According to scalar-relativistic LDA, an isolated neutral V–Ag atom pair (lowest-energy state found, zero impact parameter, as a function of c.m. collision energy) (remark: not checked against measurements) has a minimum approach distance at an energy of 1000 eV of 0.600 Å and a minimum approach distance at an energy of 3000 eV of 0.4163 Å.
According to scalar-relativistic ωB97M-V, an isolated neutral Ag–Re atom pair (lowest-energy state found, zero impact parameter, as a function of c.m. collision energy) (remark: not checked against measurements; lacks spin-orbit coupling, which matters here) has a minimum approach distance at an energy of 1 eV of 2.166 Å, a minimum approach distance at an energy of 3 eV of 2.003 Å, a minimum approach distance at an energy of 10 eV of 1.757 Å, a minimum approach distance at an energy of 30 eV of 1.489 Å and a minimum approach distance at an energy of 100 eV of 1.204 Å.
At the scalar-relativistic ωB97M-V level, an isolated neutral P–Rh atom pair (lowest-energy state found, zero impact parameter, as a function of c.m. collision energy) (remark: not checked against measurements) shows a minimum approach distance at an energy of 1 eV of 1.592 Å, a minimum approach distance at an energy of 3 eV of 1.532 Å, a minimum approach distance at an energy of 10 eV of 1.403 Å, a minimum approach distance at an energy of 30 eV of 1.226 Å, a minimum approach distance at an energy of 100 eV of 0.996 Å and a minimum approach distance at an energy of 300 eV of 0.777 Å.
According to scalar-relativistic LDA, an isolated pair of neutral Si and W atoms (lowest electronic state found, head-on collision, by centre-of-mass energy) (remark: not checked against measurements) has a minimum approach distance at an energy of 300 eV of 0.792 Å, a minimum approach distance at an energy of 1000 eV of 0.561 Å and a minimum approach distance at an energy of 3000 eV of 0.3929 Å.
At the scalar-relativistic ωB97M-V level, an isolated pair of neutral Ti and La atoms (lowest electronic state found, head-on collision, by centre-of-mass energy) (remark: not checked against measurements) shows a minimum approach distance at an energy of 1 eV of 1.898 Å, a minimum approach distance at an energy of 3 eV of 1.793 Å, a minimum approach distance at an energy of 10 eV of 1.613 Å, a minimum approach distance at an energy of 30 eV of 1.389 Å, a minimum approach distance at an energy of 100 eV of 1.108 Å and a minimum approach distance at an energy of 300 eV of 0.860 Å.
According to scalar-relativistic Hartree-Fock, an isolated neutral V–I atom pair (lowest-energy state found, zero impact parameter, as a function of c.m. collision energy) (remark: not checked against measurements) has a minimum approach distance at an energy of 1 eV of 2.058 Å, a minimum approach distance at an energy of 3 eV of 1.960 Å, a minimum approach distance at an energy of 10 eV of 1.741 Å, a minimum approach distance at an energy of 30 eV of 1.469 Å, a minimum approach distance at an energy of 100 eV of 1.152 Å and a minimum approach distance at an energy of 300 eV of 0.878 Å.
At the scalar-relativistic MP2 level, an isolated neutral Mg–Ba atom pair (lowest-energy state found, zero impact parameter, as a function of c.m. collision energy) (remark: not checked against measurements) shows a minimum approach distance at an energy of 1000 eV of 0.541 Å and a minimum approach distance at an energy of 3000 eV of 0.3626 Å.
According to scalar-relativistic r2SCAN, an isolated neutral N–Sb atom pair (lowest-energy state found, zero impact parameter, as a function of c.m. collision energy) (remark: not checked against measurements) has a minimum approach distance at an energy of 1000 eV of 0.4525 Å and a minimum approach distance at an energy of 3000 eV of 0.2889 Å.
According to scalar-relativistic CCSD(T), an isolated pair of neutral V and Fe atoms (lowest electronic state found, head-on collision, by centre-of-mass energy) (remark: not checked against measurements; less sure, as one determinant describes the pair poorly) has a minimum approach distance at an energy of 1 eV of 1.452 Å, a minimum approach distance at an energy of 3 eV of 1.376 Å and a minimum approach distance at an energy of 10 eV of 1.241 Å.
According to scalar-relativistic MP2, an isolated pair of neutral Al and Si atoms (lowest electronic state found, head-on collision, by centre-of-mass energy) (remark: not checked against measurements) has a minimum approach distance at an energy of 1 eV of 1.761 Å, a minimum approach distance at an energy of 3 eV of 1.650 Å, a minimum approach distance at an energy of 10 eV of 1.433 Å, a minimum approach distance at an energy of 30 eV of 1.141 Å, a minimum approach distance at an energy of 100 eV of 0.821 Å and a minimum approach distance at an energy of 300 eV of 0.599 Å.
According to scalar-relativistic r2SCAN, an isolated neutral Sn–Hg atom pair (lowest-energy state found, zero impact parameter, as a function of c.m. collision energy) (remark: not checked against measurements) has a minimum approach distance at an energy of 1000 eV of 0.768 Å and a minimum approach distance at an energy of 3000 eV of 0.565 Å.
According to scalar-relativistic CCSD(T), an isolated neutral P–Ta atom pair (lowest-energy state found, zero impact parameter, as a function of c.m. collision energy) (remark: not checked against measurements; lacks spin-orbit coupling, which matters here; less sure, as one determinant describes the pair poorly) has a minimum approach distance at an energy of 100 eV of 1.043 Å.